Computed values

crystal & system & method & remark & result \\
\hline
the reaction Al(N(CH3)2)2* + ZrCl4* → Al(N(CH3)2)2Cl* + ZrCl3* on Al-terminated D023-ZrAl3(110) & - & optB88-vdW//rev-vdW-DF2 & this method puts whole depositions too far uphill & reaction energy (each species adsorbed separately) 0.34 eV \\
dissociation of adsorbed AlCl₃ into adsorbed AlCl₂ and Cl on Al/Ir-terminated IrAl(110) with 9.8 preadsorbed F atoms per nm² & 1.02 nm² surface supercell & r2SCAN+rVV10//rev-vdW-DF2 & the same calculation in rev-vdW-DF2 missed its lab check on clean surfaces' barriers; the surface itself rearranges; the layer rearranges into a lower form than its reference; an adsorbed state may be short-lived; it may split as it lands; the layer has a lower arrangement that the search missed; counts from the reactant's rearranged layer; the search may have missed a lower arrangement of the layer; may include a further rebuilding of the surface & activation barrier from the adsorbed reactant 0.08 eV \\
amorphous In-Ga-Zn oxide (In:Ga:Zn = 3:2:1) & nearest metal to an H on metal at an O vacancy holding one H (charge -1; with two electrons trapped on metals) & LAK on r2SCAN geometries & such values missed their lab check, which had only other elements; a learned potential made the glass; most sites may ionize in a larger cell; some sites include a lasting rearrangement of the glass; most sites are probably less stable than at charge +1 & size of the quadrupole coupling C_Q of ¹¹⁵In (mean over 12 sites where that is In) 265 MHz; size of the quadrupole coupling C_Q of ¹¹⁵In (lowest of 12 sites where that is In) 53 MHz; size of the quadrupole coupling C_Q of ¹¹⁵In (highest of 12 sites where that is In) 519 MHz; scatter (1σ) of the size of the quadrupole coupling C_Q of ¹¹⁵In (over 12 sites where that is In) 152 MHz; size of the quadrupole coupling C_Q of ¹¹⁵In (mean over the 9 sites where it's bonded to 4 O and 1 H) 303 MHz; size of the quadrupole coupling C_Q of ¹¹⁵In (mean over the 3 sites where it's bonded to 5 O and 1 H) 151 MHz \\
non-crystalline In–Ga–Zn oxide with [In]:[Ga]:[Zn] = 1:4:1 & Ga atom (bonded to 4 O; 2.66 Å from the defect) at an O vacancy holding two H (charge +2; as one H on metal and a hydroxyl; the missing O was bonded to 1 In, 1 Ga and 1 Zn; nearest metals Ga at 2.1 Å, Zn at 2.2 Å, In at 2.7 Å, Ga at 2.8 Å and Zn at 3.1 Å) & DFT-r2SCAN & such values missed their lab check; a learned potential made the glass & quadrupole coupling C_Q of ⁷¹Ga 26.7 MHz; field-gradient asymmetry η 0.10 \\
amorphous gallium-zinc oxide (2:1 Ga:Zn) & Zn atom (bonded to 4 O; 2.80 Å from the defect) at an O vacancy (charge +2; the missing O was bonded to 2 Ga and 2 Zn; nearest metals Ga at 2.2 Å, Zn at 2.4 Å, Ga at 2.4 Å, Zn at 2.7 Å and Zn at 2.8 Å) & LAK on r2SCAN geometries & such values missed their lab check; a learned potential made the glass & quadrupole coupling C_Q of ⁶⁷Zn 19.9 MHz \\
a-InGaZnO₄ cooled at a rate of 3 × 10¹² K/s & Zn atom (bonded to 4 O; to 5 O without the defect; 3.60 Å from the defect) at an O vacancy (charge 0; the missing O was bonded to 2 In and 2 Zn; nearest metals In at 1.9 Å, In at 1.9 Å, Zn at 2.2 Å, Zn at 2.3 Å and Ga at 3.4 Å) & HSE06 on r2SCAN geometries & such values missed their lab check; a learned potential made the glass & quadrupole coupling C_Q of ⁶⁷Zn 29.0 MHz \\
amorphous Ga2O3 & Ga atom (bonded to 4 O; 3.64 Å from the defect) at an O vacancy holding one H (charge +1; as H on metal; the missing O was bonded to 3 Ga; nearest metals Ga at 1.9 Å, Ga at 2.2 Å, Ga at 2.2 Å, Ga at 3.2 Å and Ga at 3.4 Å) & LAK on r2SCAN geometries & such values missed their lab check; a learned potential made the glass & quadrupole coupling C_Q of ⁷¹Ga -17.5 MHz \\
elementary step CHCCHCO* + * → CHCCH* + CO* on Rh(100) & - & optB88-vdW//rev-vdW-DF2 & not checked against measurements & reaction energy (each species adsorbed separately) -0.62 eV \\